First-principles data

| formula | symmetry | case | method | remark | formation energy relative to that of another arrangement of the same pair [eV] | relative formation energy of C (most stable site = 0) under extreme Ca-rich conditions, at which a native defect forms at no energy cost [eV] | relative formation energy of C (most stable site = 0) under extreme Si-rich conditions, at which a native defect forms at no energy cost [eV] | formation energy above that of the most favorable C site, for chemical potentials at the middle of their allowed range [eV] |
|---|---|---|---|---|---|---|---|---|
| orthorhombic CaSi | #63 | pair made of a calcium vacancy and an interstitial carbon atom, in a hole beside the vacant site | DFT-r2SCAN | not checked against measurements | -0.39 | 3.77 | 0.34 | 1.63 |